crystal  symmetry  method  remark  result
Al5Pd13  C2/m  r2SCAN  -  mean Bader atomic volume of palladium 17.6 Å3; mean Bader atomic volume of aluminum 6.3 Å3
RhIrB  Fdd2  r2SCAN  -  calculated band gap 0.00 eV
PdRuSr2N  P4/mmm  r2SCAN  elastically unstable  11 component of the elastic stiffness tensor in Voigt notation 112 GPa; 12 component of the elastic stiffness tensor in Voigt notation 20.8 GPa; 13 component of the elastic stiffness tensor in Voigt notation 42.4 GPa; 33 component of the elastic stiffness tensor in Voigt notation 339 GPa; 44 component of the elastic stiffness tensor in Voigt notation 23.0 GPa; 66 component of the elastic stiffness tensor in Voigt notation -4.6 GPa
Zr6ZnBi  Pm-3  r2SCAN  -  L* value 82; CIELAB a* -1; colour coordinate b* 6; chroma (C*ab) 6
(C10H10N2I)(PF6)  C2/m  r²SCAN+rVV10  -  convex hull distance ΔE_hull 203 meV/atom; crystal binding energy relative to isolated atoms 4.71 eV per atom; density ρ 2.06 g/cc; spin-orbit-corrected formation energy per atom -0.696 eV per atom
GaCuAg2F6  P2_1/c  r2SCAN  -  Ag 4d PDOS at EF (states/eV/Ag atom) 0.001; Cu 3d PDOS at EF (states/eV/Cu atom) 1.98; Ga 4s PDOS at EF (states/eV/Ga atom) 0.023; Ga 4p PDOS at EF (states/eV/Ga atom) 0.011; F 2p PDOS at EF (states/eV/F atom) 0.029
KNaSe5  Cm  HSE06  -  calculated band gap 1.21 eV
Ga3ZnZr2  R-3m  r2SCAN  -  reflectivity at 450 nm 51 %; reflectivity at 550 nm 54 %; reflectivity at 633 nm 54 %; reflectivity at 650 nm 53 %
Pt4PdY2Si3  P-4m2  r2SCAN  -  imaginary part of the interband dielectric function at 3 eV 9.6; imaginary part of the interband dielectric function at 5 eV 7.9
HfSrN2  P4/nmm  r2SCAN  -  electron effective mass m* 0.35 m0
La2CaF8  C2/m  r2SCAN  -  44 component of the elastic stiffness tensor in Voigt notation 59.7 GPa; 55 component of the elastic stiffness tensor in Voigt notation 38.9 GPa; 66 component of the elastic stiffness tensor in Voigt notation 39.4 GPa; 15 component of the elastic stiffness tensor in Voigt notation -25.0 GPa; 25 component of the elastic stiffness tensor in Voigt notation 7.2 GPa; 35 component of the elastic stiffness tensor in Voigt notation 5.2 GPa
MnB4 (manganese tetraboride)  Pnnm  r2SCAN  -  imaginary part of the interband dielectric function at 3 eV 17; imaginary part of the interband dielectric function at 5 eV 12
CoSiO3  Pbca  r²SCAN+U  -  me* (DOS) 25 m0; effective density of states in the conduction band at 300 K 3.2e+21 cm⁻³; energy offset of the next same-spin conduction band 0.00 eV; hole eff. mass 29 m0; mh* (DOS) 13 m0; effective density of states in the valence band at 300 K 1.1e+21 cm⁻³
Ga9Zn2Y3  Immm  r2SCAN  -  Vzz(Zn) -1.52 ×10²¹ V/m²; EFG asymmetry parameter η at the Zn site 0.76; absolute value of eQV_zz/h at the zinc nucleus 4.50 MHz; frequency of the uppermost Zn NQR line 1.24 MHz
V2Mg2BaO8  I4_1/acd  r2SCAN  -  me* (DOS) 5.7 m0; effective density of states in the conduction band at 300 K 3.4e+20 cm⁻³; E_CB2 − E_CB1 0.00 eV; hole eff. mass 9.6 m0; mh* (DOS) 13 m0; effective density of states in the valence band at 300 K 1.1e+21 cm⁻³
YWB4  Pbam  r²SCAN with spin–orbit coupling  -  valence-band spin splitting 0.00 meV; valence-band linear Rashba/Dresselhaus spin-splitting coefficient 0.00 eV Å; conduction-electron spin splitting 0.00 meV; linear spin-splitting coefficient of the conduction band 0.00 eV Å
Ca(OH)2 (calcium hydroxide)  C2/c  r2SCAN  -  O–H nearest-neighbor distance 0.96 angstrom; Ca–O nearest-neighbor distance 2.35 angstrom
C7H9BrCuN  C2/c  r²SCAN+rVV10  -  energy separation ΔE to the next valence band 0.02 eV
Au5Li4  I4/mmm  r2SCAN  -  gold 5d occupation number per atom 9.8; band center ε_5d − EF of occupied Au states -4.59 eV
NiFeYP2  I-4m2  r2SCAN  -  reflectivity at 450 nm 44 %; reflectivity at 550 nm 46 %; reflectivity at 633 nm 47 %; reflectivity at 650 nm 49 %
MnZr3Sc3Te2  P-62m  r2SCAN  -  scandium 3d occupation number per atom 2.0; band center ε_3d − EF of occupied Sc states -1.38 eV; zirconium 4d occupation number per atom 3.3; band center ε_4d − EF of occupied Zr states -1.73 eV; manganese 3d occupation number per atom 5.7; band center ε_3d − EF of occupied Mn states -2.65 eV
Ta2CuSe6  C2/m  r²SCAN+rVV10  -  L* value 67; CIELAB a* 3; colour coordinate b* 6; chroma (C*ab) 6
BaCuPO4F  P2_12_12_1  r²SCAN shifted to the HSE06 gap  -  refractive index na at 589 nm 1.67; refractive index along the b axis at 589 nm 1.72; refractive index nc at 589 nm 1.74
SnMgSb2  I-42d  r²SCAN+rVV10  -  11 component of the elastic stiffness tensor in Voigt notation 57.7 GPa; 12 component of the elastic stiffness tensor in Voigt notation 34.0 GPa; 13 component of the elastic stiffness tensor in Voigt notation 34.6 GPa; 33 component of the elastic stiffness tensor in Voigt notation 57.1 GPa; 44 component of the elastic stiffness tensor in Voigt notation 25.0 GPa; 66 component of the elastic stiffness tensor in Voigt notation 23.1 GPa